optB88-vdW on rev-vdW-DF2 geometries run on clean Cu(100) single-crystal surface, ordered monolayer of the carboxylic acid C7H5F9O2 (R-COOH → RCOO* + ½ H2, R = 1H,1H,2H,2H-perfluorohexyl), 2.25 molecules per square nanometre, with 1 in the computational cell (remark: not checked against measurements; noisy by about 0.05 eV) finished: work function of the uncoated surface = 4.83 eV
r2SCAN meta-GGA run on a-InGaO (In:Ga = 1:2), O atom (bonded to 1 In and 2 Ga; 2.84 Å from the defect) at an O vacancy with one H 2.7 Å away (charge -1; as H on metal; the missing O was bonded to 1 In and 2 Ga; the metals nearest to the vacant site are Ga at 0.8 Å, In at 2.3 Å, Ga at 2.8 Å, Ga at 3.2 Å and Ga at 3.5 Å) (remark: such values missed their lab check; a learned potential made the glass; metals trap two of the electrons, and in HSE06 such forms are almost never as stable as charge +1) finished: quadrupole coupling C_Q of ¹⁷O = 5.11 MHz, field-gradient asymmetry η = 0.15
r2SCAN+rVV10 run on Pt(001)/P4mm-PbZr0.5Ti0.5O3(001)/Pt(001) junction in short circuit, 16 cation planes thick, ending in (Zr,Ti)O2 below and PbO above, ordered alloy, fcc Pt strained to fit the film, abrupt single-domain model, polarized toward the top interface (remark: not checked against measurements) finished: out-of-plane zero-field polarization of the structure in the film's middle = 83.3 μC/cm², electric displacement field in the film's middle = 82.9 μC/cm², out-of-plane strain in the film's middle (relative to the bulk at the same in-plane lattice) = 0.0 %, mean out-of-plane polar cation-anion offset in the bulk = 0.42 Å
r2SCAN+rVV10 run on CH3 adsorbed on Si(111), with one H on each top Si atom, coverage 0.87 per nm², intact (remark: not checked against measurements; at best metastable, as a reacted form is lower in r2SCAN+rVV10; a bond of the surface opens) finished: adsorption energy (negative if bound) = -0.48 eV